Computed values

Q: What does GFN1-xTB (tight binding) give for B1 lead(II) selenide (+1.2% (110) biaxial strain)?
A: The strain-induced change in total energy is 4.040 meV atom⁻¹ and the ⟨σ<sub>∥</sub>⟩ (tension positive) is 2.052 GPa.

Q: What does GGA-PBEsol give for monoclinic SnInAl<sub>3</sub>O<sub>8</sub> in Cm?
A: The transverse elastic wave velocity in the polycrystal is 3.786 km s⁻¹ and the elastic-constant Debye temperature T<sub>D</sub> is 555.5 K.